Calculated properties

Task: estimate the MGGAC result for a neutral Ni vacancy in Pd3NiSi4 [Pm] (32-atom cell).
Answer: electronic density of states near the Fermi level (within about 0.4 eV) 0.268 states/eV per atom

Task: estimate the PBEsol result for Rh5In6 [Immm].
Answer: electronic density of states near the Fermi level (within about 0.4 eV) 0.422 states/eV per atom

Q: What does r²SCAN+SOC give for Sn substituting for Ti in Ti2In5 [P4/mbm] (1 in 8)?
A: The electronic density of states near the Fermi level (within about 0.4 eV) is 0.584 states/eV per atom.

Q: What does PBEsol give for HfAgAu3 [Amm2] (remark: doubtful: it relaxed to a cell whose proportions differ from the given one's by over 8%)?
A: The V/N is 17.6 Å^3/atom.

Task: estimate the HSE06 result for a Sb atom occupying a Fe lattice site in K2FeGeTe4 [I-42m] (on 1 of 4 sublattice sites).
Answer: total spin magnetic moment of the cell 11 μ_B and maximum local spin moment 3.643 μ_B

Q: What does HSE06 give for the (010) surface of SnGeBi2Se5 [Cm] (5.8-Å-thick slab)?
A: The computed minimum direct band gap is 1.810 eV.

Q: What does BLYP give for a Br atom occupying an I lattice site in Rb3OI [Pm-3m] (on 1 of 7 sublattice sites)?
A: The computed widest gap in the density of states around EF is 0.451 eV and the computed gap between the highest occupied and lowest unoccupied levels is 0.451 eV.

Task: estimate the PBEsol result for ScNb2B6 [P6/mmm].
Answer: electronic density of states near the Fermi level (within about 0.2 eV) 0.213 states/eV per atom, shear modulus (VRH average) 238.1 GPa, E_Hill 552.5 GPa, stiffness matrix element C11 611.6 GPa, stiffness matrix element C12 83.15 GPa and stiffness matrix element C13 152.4 GPa

Q: What does r²SCAN+D3(BJ)-ATM give for a neutral Cl monovacancy (1-fold site) in a sheet of silver tetrachloroaurate (simulation box of 36 atoms)?
A: The total spin magnetic moment of the cell is 1 μ_B and the maximum local spin moment is 0.370 μ_B.

Q: What does r2SCAN give for the (11-20) surface of SrPd2In [P6_3/mmc] (9.2-Å-thick slab)?
A: The nearest-neighbor distance averaged over all atoms is 2.791 Å, the extent of the slab's atomic coordinates along the surface normal is 6.995 Å and the minimum interatomic distance is 2.666 Å.

Q: What does HSE06 give for a Mo atom occupying a vanadium lattice site (site 1 of 2) in tavorite LiPVO4F (doped with 25% molybdenum)?
A: The lattice parameter along the a axis is 5.220 Å, the lattice constant b is 5.324 Å, the lattice constant c is 7.349 Å, the avg. dopant–NN distance (6 neighbors) is 2.074 Å and the volumetric strain based on volume per atom is 2.099 %.

Q: What does r2SCAN give for the (001) surface of Zr2Ti2C3 [C2/m] (5.3-Å-thick slab)?
A: The electronic density of states near the Fermi level (within about 0.2 eV) is 0.876 states/eV per atom.

Q: What does r2SCAN give for the (001) surface of Ti4NiAl7 [Immm] (18.0-Å-thick slab)?
A: The electronic density of states near the Fermi level (within about 0.2 eV) is 0.601 states/eV per atom.

Task: estimate the PET-MAD-S 1.6 (machine-learned potential) result for the (001) surface of La5PSe4 [I4/mmm] (15.0-Å-thick slab).
Answer: surface energy γ 0.59 J/m²

Q: What does WC give for Fe7Ni [R-3m]?
A: The electronic density of states near the Fermi level (within about 0.4 eV) is 0.893 states/eV per atom, the spin polarization around the Fermi energy is -33.30 % and the maximum local spin moment is 2.715 μ_B.

Q: What does PBEsol give for a neutral C vacancy (5-fold site) in DyAl3C3 [P63/mmc] (42-atom cell)?
A: The average outward breathing displacement of the defect's nearest neighbours is 0.027 Å and the greatest distance moved by any host atom is 0.141 Å.

Task: estimate the r2SCAN result for a neutral interstitial B atom in MoIr6Rh [P-6m2] (simulation box of 24 atoms).
Answer: electronic density of states near the Fermi level (within about 0.4 eV) 0.936 states/eV per atom

Task: estimate the PET-OMat-S (machine-learned potential) result for Sc6Cu4AlIn [I4/mmm].
Answer: speed of sound (shear waves, polycrystal) 2.726 km/s and Debye temperature from elastic constants 342.7 K

Task: estimate the WC result for NaPb4B3N6 [Im-3m].
Answer: V/N 15.4 Å^3/atom

Q: What does PBEsol give for a Ga atom occupying an Al lattice site (next to 9 Al, 2 Mo and 3 Ru) in MoRuAl4 [Cmmm] (on 1 of 24 sublattice sites)?
A: The electronic density of states near the Fermi level (within about 0.4 eV) is 0.845 states/eV per atom.

Q: What does WC give for the (110) surface of TiNb2Ru3 [P4/mmm] (10.7-Å-thick slab) (remark: doubtful: it includes the strain energy of another functional's geometry)?
A: The surface energy γ is 2.53 J/m².

Q: What does r2SCAN give for Ag4CuZn5 [P4/mmm]?
A: The lattice parameter along the a axis is 2.988 Å, the lattice constant c is 16.68 Å, the calculated density is 9.165 g/cm³, the nearest-neighbor distance averaged over all atoms is 2.673 Å and the minimum interatomic distance is 2.537 Å.

Task: estimate the rVV10 result for a two-dimensional (2D) nanosheet of MgSn2O3 [Pmmn] (2-layer slab).
Answer: reciprocal of the direction-averaged inverse hole effective mass 0.681 m₀

Q: What does HSE06 give for a neutral Nb vacancy in ScSi2NbO8 [I-4] (48-atom cell) (remark: doubtful)?
A: The computed widest gap in the density of states around EF is 1.078 eV.